First-principles data

| Formula | Symmetry | Case | Theory | Result |
|---|---|---|---|---|
| CdAuSb | P4/nmm | at 4 GPa | TPSS | total DOS at the Fermi energy 0.230 states/eV per atom |
| Cr4N8Nb3Zr | R3m | at 10 GPa | DFT (LDA) | cell volume per atom 9.1 Å³/atom |